trigonal Al2B3InP3Sb3 (P31m)
functional: PET-OMAD-S (machine-learned potential)
volume: 19.9 Å³ per atom